Simulation summary

Formula	Space group	Theory	Permittivity at 633 nm (ε1)	Permittivity at 633 nm (ε2)
Mg<sub>3</sub>IrIn<sub>3</sub>Ge<sub>2</sub>	P-62m	r2SCAN	7.2	29
Sr<sub>2</sub>Au<sub>5</sub>Al	I4mm	r2SCAN	-4.5	21
Mg<sub>3</sub>Pd<sub>12</sub>Pt	P4/mmm	r2SCAN	-12	16
YRhPtSi<sub>2</sub>	I-4m2	r2SCAN	-2.7	16
Nb<sub>2</sub>Rh<sub>3</sub>In	P4/mmm	r2SCAN	-0.13	32
La<sub>4</sub>CoSnBi	Cmcm	r2SCAN	6.4	16
Cu<sub>3</sub>Zn<sub>2</sub>	C2/m	r2SCAN	-17	2.2
La<sub>2</sub>Ni<sub>3</sub>As	Fmmm	r2SCAN	-6.0	20